argutite (GeO₂), N(O)–V(O) complex, defect charge +4, near-Cs geometry, strictly C1; r²SCAN; nitrogen–oxygen bond distance in the defect center: 1.314 Å; total magnetic moment (spin contribution): 1 μB
HfO₂ (Pca2₁), N(O)–V(O) complex, C1-symmetric defect at the 3-fold O site, q = +3; r²SCAN; nitrogen–oxygen bond distance in the defect center: 1.523 Å; total magnetic moment (spin contribution): 0 μB
HfZrO₄ (Pc), N(O)–W(Hf) complex, polar orthorhombic phase, alternating Hf and Zr (001) planes, +3 charge state, 3-fold coordinated O site, C1 symmetry; RPBE at r2SCAN's lattice (remark: the structure may be metastable in r2SCAN); nitrogen–oxygen bond distance in the defect center: 1.472 Å